First-principles data

As1 La4 Se2 Si1 (P2/m) by r2SCAN+rVV10 -> mean Bader charge (La) 1.61 e, mean Bader charge (Si) -1.88 e, mean Bader charge (As) -1.75 e, mean Bader charge (Se) -1.40 e
As1 Br1 Cd3 Cl2 (Pm) by r2SCAN+rVV10 shifted to the HSE06 gap -> theoretical onset above band gap 0.09 eV, onset of direct absorption at 10 per μm 2.97 eV, direct absorption at 589 nm 1.9 per μm, efficiency of an ideal solar cell 0.5 μm thick by direct absorption 24.0 %
Fe2 Ni1 Si1 (I4/mmm) by DFT-r2SCAN -> nearest neighbours (Fe–Fe) 2.43 Å, nearest neighbours (Ni–Si) 2.43 Å
P3 Rb2 (Fddd) by r2SCAN+rVV10 shifted to the HSE06 gap -> theoretical onset above band gap 0.25 eV, onset of direct absorption at 10 per μm 2.04 eV, efficiency of an ideal solar cell 0.5 μm thick by direct absorption 20.7 %
Cd1 Na4 O6 Te1 (C2) by DFT-HSE06 -> theoretical band gap 3.63 eV
NaNpSn2I8 (P2/m) by r2SCAN+U -> site moments (Np) 3.86 μB
Cl2 F3 Rb5 (C2/m) by r2SCAN+rVV10 -> electron density of states mass 0.46 m_e, effective density of conduction states at 300 K 7.9e+18 per cm³, distance to the next conduction band 1.80 eV, hole mass 4.1 m_e, hole density of states mass 6.2 m_e, effective density of valence states at 300 K 3.8e+20 per cm³
MgZrGa2 (P4/mmm) by DFT-r2SCAN -> colour CIELAB (L*) 78, colour CIELAB (a*) 1, colour CIELAB (b*) -3, colour CIELAB (C*) 3